{"compound": "Ta((CH3)3CN)(N(CH3)2) adsorbed on Si-terminated TaSi2(10-12)", "method": "rev-vdW-DF2", "nearest-neighbour Ta_ads–Si_surf distance [angstrom]": 2.57, "shortest bond from adsorbate Ta to surface Ta [angstrom]": 3.13, "nearest-neighbour N_ads–Si_surf distance [angstrom]": 1.78, "nearest-neighbour N_ads–Ta_surf distance [angstrom]": 2.24, "C–C bond length in the adsorbate [angstrom]": 1.53, "d_max(Ta-N) within the adsorbate [angstrom]": 2.20}